DFT results

Within PBEsol+SOC, Co₂AlSi (No. 123) is found to have a magnetic moment per atom of 0.28 Bohr magnetons per atom.